Calculated properties

Q: What does r²SCAN give for Sn_Os at the (0001) I2 stacking fault in Os in No. 194?
A: The Q_Bader(Sn), site nearest the fault plane is 0.80 e, the nearest-neighbor distance of Sn on the site nearest the fault plane is 2.789 angstrom, the tin Bader net charge away from the fault (bulk-like site) is 0.88 e, the d_NN(Sn) far from the fault is 2.746 angstrom and the relaxation volume far from the fault is 5.2 Å3.

Task: estimate the r2SCAN+rVV10 result for single Sn atom on unsupported 1H-phase MoSe2 monolayer with a Mo vacancy and three of the Se atoms bonded to it also missing, cut from the upper face (adsorption site on approach from below).
Answer: net Bader charge of Sn 0.57 e, Sn magnetic moment (Hirshfeld) 0.00 μ_B, total spin magnetic moment 0 μ_B and minimum Sn–Mo distance 2.84 angstrom

Task: estimate the r2SCAN on r2SCAN+rVV10 geometries result for a Sn atom (bonded to 4 N, and to Co and Si of the surface) of intact adsorbed Sn(NMe2)4 on bare CoSi2(111) slab whose topmost trilayer is Si–Co–Si (adsorbed at a surface density of 0.91 × 10¹⁴ per cm²) (remark: partly dissociated, with a bond stretched by over 18%; at best metastable, as a reacted form is lower).
Answer: Bader charge on Sn in the ground state 1.47 e, Bader charge on Sn in the core-hole state, including the charge of the hole 1.50 e and adsorbate Bader electron gain in the core-hole state (overstates charge transfer) 0.83

Task: estimate the r2SCAN (VASP) result for Sn on Ag's site at the intrinsic stacking fault on (111) in Ag in Fm-3m.
Answer: Q_Bader(Sn), site nearest the fault plane 0.3 e, minimum Sn–Ag separation for the site nearest the fault plane 2.936 angstrom, off-site shift Δr(Sn) at the site closest to the fault 0.00 angstrom, tin Bader net charge away from the fault (bulk-like site) 0.3 e, shortest Sn–Ag bond length far from the fault 2.935 angstrom and off-center displacement of Sn far from the fault 0.00 angstrom

Q: What does r²SCAN give for tin interstitial in amorphous Cu50Ta50 (relaxed from the largest voids, site-averaged) (remark: a learned potential made the glass)?
A: The net Bader charge on Sn at the saddle point of the lowest-barrier jump is -0.14 e, the Sn Bader volume in the transition state for the lowest-barrier migration hop is 19.2 Å3, the local magnetic moment of Sn at the transition state of the lowest-barrier jump is 0.0 μ_B and the Sn nearest-neighbor distance in the transition state of the easiest hop is 2.47 angstrom.

Task: estimate the r²SCAN result for a missing tin atom in tetragonal rutile SnO2 (charge -4, atom: Sn with 6 O at 1.95 to 2.15 Å, 3.1 Å from the defect).
Answer: ground-state Bader charge of Sn 2.57 e and Bader charge difference Δq of Sn (defective minus pristine crystal) -0.01 e

Task: estimate the r2SCAN on r2SCAN+rVV10 geometries result for a Sn atom (bonded to 2 N) of gaseous bis(bis(trimethylsilyl)amido)tin (Sn(hmds)2) (isolated molecule).
Answer: Bader charge on Sn in the ground state 1.16 e and Bader charge on Sn in the core-hole state, including the charge of the hole 1.50 e

Task: estimate the r²SCAN result for Sn solute atom at an As lattice site, coherent TB on (111), in InAs in No. 216 (ortho-twin, in the -1 charge state).
Answer: Q_Bader(Sn), site nearest the fault plane -0.29 e, nearest-neighbor distance of Sn on the site nearest the fault plane 2.719 angstrom, tin Bader net charge away from the fault (bulk-like site) -0.28 e and d_NN(Sn) far from the fault 2.718 angstrom

Task: estimate the r2SCAN on r2SCAN+rVV10 geometries result for a Sn atom (in C2H6NSn; bonded to N, and to 3 O of the surface) of the adsorbed product of the step O-H* + (O)2Sn(NMe2)2* → (O)3Sn(NMe2)* + HNMe2 (earlier: Sn(NMe2)4 binds at O-H and loses NMe2 as HNMe2, then the grafted group loses NMe2 as HNMe2 to another O-H) on OH-terminated amorphous SiO2 (4.1 OH nm⁻²) (adsorbed at a surface density of 0.69 × 10¹⁴ per cm²) (remark: one small patch, and a learned potential made the glass; the surface is metastable, as it has a lower form; the product may have lower forms).
Answer: Bader charge on Sn in the ground state 2.35 e, Bader charge on Sn in the core-hole state, including the charge of the hole 2.60 e and adsorbate Bader electron gain in the core-hole state (overstates charge transfer) 0.44

Task: estimate the r2SCAN on r2SCAN+rVV10 geometries result for a Sn atom (in C6H18N3Sn; bonded to 3 N, and to Rh of the surface) of reacted Sn(NMe2)4 (split into C6H18N3Sn (on Rh) and C2H6N (on Rh)) on bare Rh(111) slab (adsorbed at a surface density of 1.01 × 10¹⁴ per cm²) (remark: other products may be lower).
Answer: Bader charge on Sn in the ground state 1.51 e, Bader charge on Sn in the core-hole state, including the charge of the hole 1.59 e and adsorbate Bader electron gain in the core-hole state (overstates charge transfer) 0.89

Q: What does r²SCAN give for tin interstitial in hydrogenated silicon nitride glass (SiN:H), 20 at.% hydrogen (charge state q = +1, lowest-energy site per supercell, averaged over supercells) (remark: the glass is a bond-switching model; the guest binds to a flaw of the glass in some cells)?
A: The net Bader charge of Sn is 0.73 e and the total spin magnetic moment is 1 μ_B.

Task: estimate the r²SCAN result for tin interstitial in amorphous AlN (charge state q = +2, lowest-energy site per supercell, averaged over supercells) (remark: a learned potential made the glass).
Answer: net Bader charge of Sn 0.99 e and total spin magnetic moment 0 μ_B

Q: What does r²SCAN give for tin on the gallium site complexed with magnesium on the zinc site in InGaZnO4 in No. 10 (Ga and Zn ordered in rows, charge +1, atom: Sn with 5 O at 1.97 to 2.12 Å, part of the defect)?
A: The ground-state Bader charge of Sn is 2.44 e.

Q: What does rev-vdW-DF2 give for one Sn atom on free-standing monolayer 1H-TaS2 with O in place of one S of the upper face (where it lands from above)?
A: The net Bader charge of Sn is 1.14 e, the Sn magnetic moment (Hirshfeld) is 0.00 μ_B, the total spin magnetic moment is 0 μ_B, the minimum Sn–O distance is 2.19 angstrom, the minimum Sn–S distance is 2.68 angstrom and the minimum Sn–Ta distance is 3.14 angstrom.

Q: What does r2SCAN+rVV10 give for Sn (single atom) / free-standing pristine 1L 1T-HfSe2 (at the site where it adsorbs)?
A: The net Bader charge of Sn is 0.96 e, the minimum Sn–Se distance is 2.71 angstrom and the minimum Sn–Hf distance is 3.35 angstrom.